amorphous SiO2 with 4.1 OH per nm², reaction O-H* + Ru(EtCp)2 → O-Ru(EtCp)* + EtCpH (Ru(EtCp)2 = bis(ethylcyclopentadienyl)ruthenium) at a full inhibitor layer of 2,2,6,6-tetramethyl-3,5-heptanedione (enol) (bound by Hthd + OH* → C11H19O2* + H2O; 1.4 per nm²), less one molecule per cell,, 1.45 nm² cell, gas at 10 Pa by transition-state theory on r2SCAN+rVV10 (remark: not checked against measurements; one patch of a glass that a learned potential made; the slab has a lower form; with estimated vibrations) → log10 k$_{des}$ (k$_{des}$ in s⁻¹) for the gaseous product at 250 °C -4.4, log10 of the forward rate per site in s⁻¹ at 250 °C, ignoring the reverse reaction -7.0
amorphous Si$_{3}$N$_{4}$ with 4.3×10¹⁴ cm⁻² NH$_{2}$ and 4.3×10¹⁴ cm⁻² NH, reaction N-H* + Si2H6 → N-SiH2(SiH3)* + H2, in-plane cell area 1.16 nm², pressure of the gas 10 Pa by transition-state theory on optB88-vdW//r2SCAN+rVV10 (remark: not checked against measurements; its edge-sharing tetrahedra may be unusually reactive; one patch of a glass that a learned potential made; the slab has a lower form) → log10 k$_{des}$ (k$_{des}$ in s⁻¹) for the gaseous product at 250 °C 12.8